Computed values

[optB88-vdW//rev-vdW-DF2] decomposition of adsorbed CH3C(CH2)(CH3)NH2 to adsorbed CH3C(CH2)CH3 and adsorbed NH2 on N/Ti-terminated TiN(100) (remark: the same calculation in rev-vdW-DF2 missed its lab check): reaction barrier measured from the adsorbed reactant = 0.81 eV